Simulation summary

Ba6P2N (P21/c) was studied in r²SCAN+rVV10, where its m_e* (DOS) equals 1.4 m₀, its CB effective density of states at room temperature equals 4.2e+19 per cm³, its energy of the next same-spin conduction band above the lowest conduction band equals 0.08 eV, its energy offset to the CBM of the other spin channel equals 0.03 eV, its hole effective mass m_p* equals 1.9 m₀ and its valence band DOS mass equals 2.2 m₀. CoIr intermetallic (R-3m) was studied in r²SCAN, where its average volume per atom equals 13 A^3/atom. Within HSE06, titanium vanadium oxide (Ti3VO8) (C222) is found to have a highest V on-site moment magnitude within atom-centered spheres of 0.78 μB. Sm3Ti3O8Se2 (P21/m) was studied in HSE06 (remark: 4f moments left out), where its highest Ti on-site moment magnitude within atom-centered spheres equals 0.64 μB. KInPu2Cl8 (P2/m) was studied in r²SCAN+U, where its maximum spin moment within an atomic sphere equals 4.70 μB. Fr2NaHgF6 (Fm-3m) was studied in r²SCAN, where its L* equals 43, its CIELAB a* (+ red, − green) equals -14, its b* coordinate in CIELAB colour space equals -17 and its C* value in CIELAB color space equals 22. copper titanium vanadium sulfide (CuTiVS4) (Pmma) was studied in r²SCAN, where its saturation magnetisation μ_0M_s equals 0.19 T and its spin polarisation P(E_F) equals 90 %. Within r²SCAN+rVV10, Rb2TiI4Br2 (C2/m) is found to have a formation energy per atom of -1.4 eV atom⁻¹.